Calculated properties

## gas-phase reaction Hf(NMe2)4(PMe3) → Hf(NMe2)4 + PMe3
PBE0-D3(BJ) results
reactant Hf-P distance to the leaving group: 2.914 Å
Σ(Wiberg-Mayer bond orders) to the leaving ligand: 0.29
relaxed stretching force constant of the bond being broken: 44 N/m
QTAIM charge of the leaving ligand in the reactant: 0.06 e
non-ZPE-corrected dissociation energy to fragments in their unrelaxed geometries: 91 kJ mol⁻¹